First-principles data

At the RPBE on rescaled rev-vdW-DF2 geometries level, Ni-terminated δ-Ni2Si(100) with Ti substituted for one Si atom 3.1 Å below the surface (b < a < c setting) (remark: the same calculation in rev-vdW-DF2 missed its lab check on pure metals) shows an energy of the impurity at this site relative to the same kind of site 3.5 Å deep (negative means more stable here) of -0.03 eV. At the GGA-PBEsol level, the band of the wag of SiH2 bonded to I and O (one mode per cell) at the reacting site after the step O-H* + SiH2I2 → O-SiH2I* + HI on amorphous SiO2 with 4.1 OH per nm² (1.5 nm² cell) (remark: such values missed their lab check in r2SCAN+rVV10; one small patch, and a learned potential made the glass; the product may have lower forms) shows a harmonic frequency ω of 818 cm-1. At the r²SCAN level, OsTa2B2 [P4/mnc] shows an a-axis length of 5.880 Å and a lattice constant c of 6.861 Å. According to r2SCAN+rVV10, the reaction Zn-O + H2O → Zn-OH + H-O of one molecule with one Zn-O bond in amorphous phase of InGaZnO4 (at one 2.05 Å bond chosen for a low-lying TS, where the attacked Zn has 4 O neighbors and the leaving O has 2 Ga and 2 Zn, at 99°, 113° and 126° to the bond) (remark: a learned potential made the glass; other bonds change too) has a ZPE(pre-reaction complex) − ZPE(free molecule) − ZPE(empty glass) of 0.10 eV and a ZPE correction to ΔE_rxn (relative to the separated gas molecule and glass) of 0.11 eV. At the PBEsol ΔSCF on r2SCAN geometries level, In-site Ca in cubic In2O3 (charge -1, on the In site with 6 O at 2.18 Å, atom: In with 6 O at 2.14 to 2.26 Å, 3.4 Å from the defect) (remark: such values missed their lab check, which had only other elements) shows an In 3d BE shift referenced to the same crystallographic site in the pristine host of -0.40 eV and an In 3d core-level binding energy shift relative to the average over In sites in the perfect crystal of -0.39 eV. At the rev-vdW-DF2//r2SCAN+rVV10 level, (cyclopentadienyl)tris(dimethylamido)hafnium adsorbed on a full inhibitor layer of benzaldehyde (bound by benzaldehyde → C7H5O* + ½ H2; 2.5 per nm²) on bare Ru(0001) (1.57 nm² cell) (remark: not checked against measurements) shows a ΔE_ads for the molecularly adsorbed state (negative = stable) of -0.85 eV. At the r²SCAN level, wurtzite AlN with 8.33% Sc on the cation sublattice ((0001) film, -3% biaxial strain, one Al44Sc4N48 SQS) (remark: not checked against measurements) shows an a-axis lattice parameter of 3.051 Å and a c of 5.093 Å. According to r2SCAN ΔSCF on r2SCAN+rVV10 geometries, a surface Hf atom (bonded to 6 O and H, and to Si of the adsorbate; 0.8 Å below the adsorbate-free surface's top heavy atom) beside reacted Si2H6 (split into SiH3 (on O) and SiH3 (on Hf)) on bare monoclinic-phase HfO2 (-111) substrate (adsorbed at a surface density of 0.76 × 10¹⁴ per cm²) (remark: its lab check passed, but had no case like this; its calibration, in a metal, may not carry over; other products may be lower; less sure for a transition metal in a compound) has a Hf 4f7/2 core ionization energy (relative to the vacuum level of the surface with no adsorbate, calibrated using one experimental peak) of 21.40 eV. At the harmonic transition-state theory on r2SCAN+rVV10//rev-vdW-DF2 level, *NH3 → *NH2 + *H on C6H6*-precovered Mo(110), 1.1 C6H6* nm⁻² (slab cell with a surface area of 1.75 nm²) (remark: the same calculation in rev-vdW-DF2 missed its lab check on clean surfaces' barriers) shows a log10 of the forward rate coefficient in s⁻¹ at 200 °C of 5.6, a log10 of the forward rate coefficient in s⁻¹ at 300 °C of 6.7, a log10 of the forward rate coefficient in s⁻¹ at 400 °C of 7.6 and a log10 of the reverse rate coefficient in s⁻¹ per surface site at 300 °C, for unit coverages of the reacting species of -1.8. At the ωB97M-V//ωB97X-D3(BJ) level, the gas-phase dissociation MoCp2H2⁺ → MoCp2H + H⁺ (remark: not checked against measurements) shows a reaction energy for dissociation at 0 K of 10.07 eV. According to transition-state theory on rev-vdW-DF2//r2SCAN+rVV10, HfCl4 adsorbed on a full inhibitor layer of aniline (bound by aniline + OH* → C6H6N* + H2O; 4.5 per nm²), less one molecule per cell, on amorphous Al2O3 with 7.2 OH per nm² (1.11 nm² cell, gas at 10 Pa) (remark: not checked against measurements; one patch of a glass that a learned potential made; the slab has a lower form; with estimated vibrations) has a log10 of the equilibrium fractional coverage by the intact molecule at 250 °C, ignoring reactions of -3.1. At the r2SCAN+rVV10 level, pseudomorphic Co on clean W-terminated WC(0001) shows a biaxial coherency strain relative to the film's own unstrained hexagonal close-packed (0001) plane (positive in tension) of 18.0 %. At the r2SCAN+rVV10 + transition-state theory with a kT/h prefactor level, oxygen vacancy near the a-HfO2/a-In3GaZn2O8 interface (2.9 Å into the amorphous In3GaZn2O8 from interface 1, total charge 0, reaction: the O vacancy + H2 → 2 H on its cations) (remark: one path at one site in one model; not checked against measurements) shows a log10(k_reverse [s⁻¹]) at 125 °C, incl. ZPE of -0.6 and a log10(k_reverse [s⁻¹]) at 400 °C, incl. ZPE of 5.2. According to ωB97X-D3(BJ), gaseous tBuF⁺ (doublet, cation of: tert-butyl fluoride) has a minimum Hirshfeld group charge q(CH3) of 0.21 e, a maximum Hirshfeld partial charge among the CH3 groups of 0.37 e, a partial charge (Hirshfeld) of the C not bound to any H of 0.20 e, a Hirshfeld charge of the fluorine atom of 0.02 e, a minimum Hirshfeld spin population of an individual CH3 moiety of 0.09 and a highest Hirshfeld spin population among the CH3 groups of 0.50. According to r2SCAN+rVV10, the reaction Si-F + H2O → Si-OH + HF of one molecule with one Si-F bond in Si36F8O68 model of FSG (SiOF) containing 7 atom % F (at one 1.58 Å bond picked as typical, with the attacked Si bonded to F at 1.58, O at 1.60, O at 1.61 and O at 1.61 Å, and the leaving F to 1 Si, with the molecule beside it, before it reacts) (remark: the glass is a bond-switching model) has a Bader atomic charge Q of the attacked silicon centre of 3.28 e, a QTAIM charge of the leaving F atom of -0.85 e, a partial charge (Bader) on the molecule's O of -1.27 e and a net Bader charge on the transferring H of 0.62 e. At the r²SCAN level, AlN (wurtzite), Ca content 16.7% and Hf content 16.7% of cation sites ((0001) film, -3% biaxial strain, one Al32Ca8Hf8N48 SQS) (remark: not checked against measurements) shows an a-axis lattice parameter of 3.203 Å and a c of 5.303 Å. At the r2SCAN with HSE06 band edges level, Be on Si's site in GeSi3 [P-4m2] (an ordered alloy, on the 2g site with 2 Si + 2 Ge neighbours at a mean 2.38 Å, with the pure elements as reservoirs) (remark: not checked against measurements) shows an energy of defect formation with the Fermi level at the gap centre of 1.69 eV and an energetically most favorable charge state, Fermi level halfway between VBM and CBM of -2 e. According to HSE06 ΔSCF, a Si atom (bonded to 3 Si at 2.35 to 2.50 Å; 2.1 Å from the defect's centre; 3.7 Å into the Si from the interface) at a Si vacancy (charge 0; 4.8 Å into the Si from the interface) in a stack of SiO2/Si(001) stack (structure 3) (remark: atoms' shifts narrowly missed their lab check; one small model of the interface; the frozen core made Si's shifts 12% too large in test molecules) has a BE(Si 2p) − mean BE(Si 2p inside defect-free Si) of 0.25 eV. At the binary-encounter-Bethe (BEB) theory on Hartree-Fock orbitals with an ωB97M-V threshold level, gaseous W(CO)4(NCMe) (name: (acetonitrile)tetracarbonyltungsten) (remark: not checked against measurements; its ionization threshold is unsure; Hartree-Fock's electronic state may differ from DFT's) shows a σ_max (total electron-impact ionization) of 22.9 Å² and an energy of the electron-impact ionisation cross-section maximum of 82 eV. At the HSE06 on r2SCAN geometries level, an interstitial Cu solute atom in hydrogen-containing amorphous silicon nitride (SiN:H, 20% H) (q = +1 e, Fermi level in mid-gap, arithmetic mean over the global-minimum sites of the cells) (remark: not checked against measurements; the glass is a bond-switching model; the glass settled further in some cells; the guest binds to a flaw of the glass in some cells) shows an incorporation energy relative to an isolated Cu atom of -1.94 eV. According to optB88-vdW//rev-vdW-DF2, HI on Co(0001) (remark: the same calculation in rev-vdW-DF2 missed its lab check on binding energies) has a Gibbs free energy change on adsorption (harmonic) at 200 °C and 10 Pa of 0.50 eV, a Gibbs free energy change on adsorption (harmonic) at 300 °C and 10 Pa of 0.71 eV and a Gibbs free energy change on adsorption (harmonic) at 400 °C and 10 Pa of 0.93 eV. According to HSE06 on r2SCAN geometries, an O atom (bonded to 2 Ga and 1 Zn; 3.43 Å from the defect) at interstitial H (charge -1; as a hydroxyl; nearest metals Ga at 2.6 Å, Zn at 2.7 Å, Ga at 3.1 Å, Ga at 3.2 Å and Ga at 3.3 Å) in amorphous Ga-Zn mixed oxide with a molar Ga-to-Zn ratio of 5:1 (remark: such values missed their lab check; a learned potential made the glass; metals trap two of the electrons, and in HSE06 such forms are almost never as stable as charge +1; includes a lasting rearrangement of the glass) has an electric quadrupole coupling constant C_Q of the O-17 nucleus of 3.93 MHz. At the rev-vdW-DF2 level, SiHF2 adsorbed on Si-terminated CoSi2(111) shows a q_ads (Bader) of -0.07 e, a work function change upon adsorption at one adsorbate per 1.12 nm² of 0.46 eV and a wavenumber of the stiffest harmonic adsorbate mode of 2115 cm-1. According to RPBE-D3//r2SCAN+rVV10, XeF2 adsorbed on Si(110), with one H on each top Si atom (coverage 0.80 per nm², intact) (remark: not checked against measurements; at best metastable, as a reacted form is lower in r2SCAN+rVV10) has an adsorption energy E_ads (negative = exothermic) of -0.19 eV.